* Hf5Ge3 [P63/mcm, #193]: r2SCAN+rVV10, from the optical spectrum plasma energy of the free electrons 3.11 eV
* Zr3Be2B4 [P-62m, #189]: r2SCAN, from the optical spectrum plasma energy of the free electrons 4.94 eV
* Ho5Tl2Sb2 [Cmce, #64]: r2SCAN, from the optical spectrum plasma energy of the free electrons 1.48 eV
* Ti3NbC4 [Cmmm]: r2SCAN, from the optical spectrum plasma energy of the free electrons 5.17 eV
* Sc5GeTe5 [C2/m]: r2SCAN, from the optical spectrum plasma energy of the free electrons 2.49 eV
* MgZr4N5 [R-3m, #166]: r2SCAN, from the optical spectrum plasma energy of the free electrons 5.31 eV
* Ca4In3Ge4 [C2/m, #12]: r2SCAN, from the optical spectrum plasma energy of the free electrons 2.77 eV
* YNi2Ge2 [I4/mmm, #139]: r2SCAN+rVV10, from the optical spectrum plasma energy of the free electrons 4.97 eV
* Y2PtGe [Amm2, #38]: r2SCAN, from the optical spectrum plasma energy of the free electrons 3.13 eV
* CaLa2Sb2 [I4/mmm, #139]: r2SCAN+rVV10, from the optical spectrum plasma energy of the free electrons 2.11 eV
* NiPdTe [Pnma]: r2SCAN, from the optical spectrum plasma energy of the free electrons 3.65 eV